Computed values

Crystal	System	Theory	Remark	Saddle-point energy of the lowest-barrier hop relative to bulk Sb [eV]
Sb_i in amorphous Ru46W28N26	geometry-optimized from the largest cavities, site average	PBEsol on r²SCAN geometries	the same calculation in r2SCAN missed its lab check; a learned potential made the glass; an estimate, as the glass settled further at some sites; single hops understate the barrier to diffusion	2.32